First-principles data

NH adsorbed on bare cubic TaN(100), distorted, coverage 0.65 per nm², intact / RPBE (remark: the thin slab distorts; the surface is metastable, as it has a lower form) / shortest bond from adsorbate N to surface Ta: 1.78 Å